Calculated properties

## low-cristobalite SiO2(101) (single-silanol coverage: 4.9 nm⁻²), loss peak (mostly the free O-H stretch of hydrogen-bonded OH2 bonded to Y) in the infrared difference spectrum (after less before, reacting groups only, field normal to the surface, 20 cm-1 line width) of the step Y-O-H* + HfCl4 → Y-O-HfCl3* + HCl (earlier: YCp3 binds at O-H and loses Cp as CpH, then H2O replaces the grafted group's Cp with OH, releasing CpH (twice)), 1.6 nm² supercell
r2SCAN+rVV10 results
remark: such values missed their lab check in r2SCAN+rVV10; one OH had gained or lost an atom beforehand, which the equation doesn't show; noisy force constants; the product may have lower forms
harmonic vibrational frequency: 3803 1/cm